First-principles data

crystal  space group  system  theory  remark  defect formation enthalpy ΔHf [eV]
rhombohedral Cd2SnSiO6  R3  neutral missing oxygen atom (next to 1 Si), 40-atom cell, from the pure elements  r2SCAN meta-GGA  -  4.22
ZrTiPt2Si2  R3m  neutral Pt vacancy (next to 4 Si, 3 Ti and 1 Zr), 24-atom cell, from the pure elements  DFT-LDA  -  3.57
orthorhombic AuHS  Aem2  neutral missing gold atom, 48-atom cell, from the pure elements  r²SCAN+D4  doubtful  1.04
monoclinic SnSi7C8  C2  neutral missing carbon atom (site 3 of 4), 48-atom cell, from the pure elements  DFT (PBEsol)  doubtful: the cell isn't fully relaxed  4.41
orthorhombic Rb2PdF2Cl2  Cmmm  neutral palladium interstitial, 28-atom cell, from the pure elements  vdW-DF2  doubtful: it includes the strain energy of another functional's geometry  0.79
triclinic TiNb4WC4  P-1  neutral missing niobium atom (site 2 of 2), 30-atom cell, from the pure elements  HSE06 hybrid DFT  doubtful: it includes the strain energy of another functional's geometry  4.62
hexagonal ZrCu5  P6/mmm  neutral missing copper atom (8-fold site), 36-atom cell, Cu-rich  PET-MAD-S 1.6 (machine-learned potential)  -  1.25
monoclinic Sr6AgIn  C2/m  neutral indium interstitial, 32-atom cell, from the pure elements  r2SCAN meta-GGA  -  -0.63
rhombohedral InGa4P2Sb3  R3m  neutral phosphorus interstitial, 30-atom cell, from the pure elements  BLYP  doubtful: it includes the strain energy of another functional's geometry  3.60
Pd2Au5Zn  Pbam  neutral Zn vacancy, 32-atom cell, from the pure elements  r2SCAN meta-GGA  -  1.71
tetragonal Pt2PdZn4  I4/mmm  neutral zinc antisite on the platinum site, 28-atom cell, from the pure elements  vdW-DF-cx  doubtful: it includes the strain energy of another functional's geometry  1.28
orthorhombic CuInCrS4  Imma  neutral copper antisite on the chromium site, 28-atom cell, from the pure elements  MACE-MPA-0 (machine-learned potential)  -  2.34
hexagonal Ba4Rh2AuZn  P-6m2  neutral missing gold atom, 32-atom cell, from the pure elements  r²SCAN+SOC  -  1.68
HgZnSe2  P-4m2  neutral Se vacancy, 32-atom cell, from the pure elements  HSE06 hybrid DFT  -  1.95
tetragonal TiTa2Mo3  P4/mmm  neutral missing titanium atom, 24-atom cell, from the pure elements  DFT (PBEsol)  -  4.22
monoclinic Hf6TiC5N2  Cm  neutral missing nitrogen atom (next to 3 Hf and 3 Ti), 42-atom cell, from the pure elements  DFT (PBEsol)  -  2.60